compound & space group & system & theory & highest direction-averaged hole power factor (PF), modeled by a fit to full matrix elements [μW/(cm K²)] \\
\hline
Cs$_2$AgAlCl$_6$ & Fm-3m & carriers: both & a model fitted to full electron-phonon transport (PBEsol, on bands fitted to HSE06's, with spin-orbit coupling) & 1.8 \\
Rb$_2$GeTeO$_6$ & R3 & - & a model fitted to full electron-phonon transport (PBEsol, on bands fitted to HSE06's, with spin-orbit coupling) & 4.1 \\